Computed values

## MoNb [No. 10], (100)-oriented surface, 6.5 Å film
DFT-PBEsol results
density of states within about 0.2 eV of the Fermi level: 1.166 states/eV per atom

## NbSnS2Se2 [Pm]
r2SCAN+rVV10 results
density of states within about 0.2 eV of the Fermi level: 0.386 states/eV per atom

## B20 MnSi, (001)-oriented surface, 11.2 Å film
DFT-PBEsol results
density of states within about 0.2 eV of the Fermi level: 0.588 states/eV per atom
spin polarisation near the Fermi level: -40.30 %
largest spin moment on one atom: 2.552 μB

## Zn₂CaSb₂ [No. 164]
DFT-PBEsol results
density of states within about 0.2 eV of the Fermi level: 0.031 states/eV per atom